With PBEsol, we obtain for Tl₂HSeBr (space group No. 11) (under biaxial strain of -1.2% in the (001) plane) a frequency of the lowest Γ-point optical mode (negative values denote imaginary frequencies) of 23.97 cm⁻¹, a direction-averaged optical dielectric constant of 7.997 and a n∞ (orientational average) of 2.828. With TASK, we obtain for Pb4CdS5 (space group I4/m) an effective mass of electrons of 0.26 mₑ. Calculations on Si (silicon) (space group No. 206) (under biaxial strain of -0.8% in the (001) plane) with HSE06 yield a strain energy Es of 1.654 meV per atom and an average of the two in-plane principal stresses (tension taken as positive) of -1.815 GPa. Calculations on Sr₂LaAl₉ (space group No. 166) (at the lattice parameters of Ca₂LaAl₉) with r2SCAN yield a DOS near EF (about ±0.4 eV) of 0.423 states/eV per atom. With PBEsol, we obtain for ZnHfN₂ (space group No. 122) a calculated energy gap of 2.10 eV. With HSE06, we obtain for ordered Si₀.₅Ge₀.₅ (space group No. 166) a calculated direct band gap of 1.297 eV. Calculations on LuCuOTe (space group No. 129) with PBEsol (remark: doubtful) yield a hole conductivity effective mass (directional harmonic mean) of 0.409 mₑ. With r²SCAN+rVV10, we obtain for Al₂Te₃ (aluminum telluride) (space group No. 166) (remark: without LO-TO splitting) an ω_max(Γ) of 321 cm⁻¹.